{"formula": "reaction HF + Y(OH)2(OYF(OH)(H2O))(H2O) → YF2(OH)(H2O) + Y(OH)3(H2O) in water", "case": "undissociated molecules at 1 mol/L in pure water, no explicit solvent", "xc": "ωB97M-V/C-PCM//B3LYP-D4", "remark": "checked against only a few measurements", "ΔG of reaction (25 °C) [kJ/mol]": -18.8}
{"formula": "transformation of CH3C(O)OOH plus SnH3(SiH3) into CH3COOH plus SnH3(OSiH3) under aqueous conditions", "case": "undissociated molecules at 1 mol/L in pure water, no explicit solvent", "xc": "ωB97M-V/C-PCM//B3LYP-D4", "remark": "checked against only a few measurements", "ΔG of reaction (25 °C) [kJ/mol]": -415.5}
{"formula": "aqueous reaction H3PO4 + Si(OH)3(OSiF(OSi(OH)3)2) → SiF(OSi(OH)3)2(OP(O)(OH)2) + Si(OH)4", "case": "undissociated molecules at 1 mol/L in pure water, no explicit solvent", "xc": "DLPNO-CCSD(T)/CBS//B3LYP-D4 plus ωB97M-V/SMD solvation", "remark": "checked against only a few measurements", "ΔG of reaction (25 °C) [kJ/mol]": 3.5}
{"formula": "the aqueous reaction HF + GeH(GeH3)(SiH3)2 → GeHF(SiH3)2 + GeH4", "case": "undissociated molecules at 1 mol/L in pure water, no explicit solvent", "xc": "LC-ωPBE-D3(BJ)/SMD//B3LYP-D4", "remark": "checked against only a few measurements; the continuum hydrates HF too weakly", "ΔG of reaction (25 °C) [kJ/mol]": -5.0}